DFT-r2SCAN gives La6Sc3CoPt5 [#6] (middle dopant pair) a shortest Co–Co distance of 4.256 Å.
DFT-r2SCAN gives Sc2Mo2Cr7Co [#4] (middle dopant pair) a shortest Co–Co distance of 4.187 Å.
DFT-r2SCAN gives Ir8Al7Co [Cmmm] (middle pair) a shortest Co–Co distance of 4.225 Å.
DFT-r2SCAN predicts that Mg7CoGe6O21 [#2] (two dopants in close proximity) has a shortest Co–Co distance of 2.798 Å.